Simulation summary

We ran r2SCAN+U on Mg3NiO4 (space group I4/mmm) and found that its density ρ is 4.39 g cm⁻³ and its energy relative to competing phases is -4 meV atom⁻¹. Experimentally, TlI (Cmcm) has a density of 7.1 g/cm³ (298 K) and a cohesive energy of 2.1 eV per atom. We ran r2SCAN meta-GGA on TlI (thallium iodide) (space group #87) and found that its density ρ is 4.97 g cm⁻³, its energy relative to competing phases is 85 meV atom⁻¹ and its crystal binding energy relative to isolated atoms is 2.34 eV per atom.